| crystal | symmetry | case | method | harmonic average of the effective mass of holes over crystal directions [mₑ] |
|---|---|---|---|---|
| C16H11N3 | P-1, no. 2 | at p = 3 GPa | r2SCAN+D3(BJ) | 1.612 |